Computed values

compound  symmetry  system  method  result  observed
InAl₂AsSb₂  P3m1  (11-20) slab, 4.4 Å slab  DFT-PBE  mean nearest-neighbour distance 2.583 Å; slab thickness d between the centres of the outermost atoms 3.232 Å; shortest interatomic distance 2.426 Å  -
LaSiGeTaO₈  I-4m2  (100) slab, 6.9 Å slab  DFT-r2SCAN  mean nearest-neighbour distance 1.774 Å; slab thickness d between the centres of the outermost atoms 5.938 Å; shortest interatomic distance 1.656 Å  -
SnSeTe  P3m1  (11-20) slab, 8.3 Å slab  DFT-PBEsol  specific surface energy 0.36 J/m^2  -
wurtzite cadmium sulphide  -  (10-10) slab, 10.7 Å slab  DFT (LDA)  electron affinity χ 4.85 eV  CdS (P63mc): electron affinity = 4.5 eV (n-type)